DFT results

Formula; Symmetry; Theory; Volume [Å³ per atom]
RbAgC2; P4/mmm; r2SCAN; 26.8
MgSnY; I4/mmm, No. 139; r2SCAN; 25.6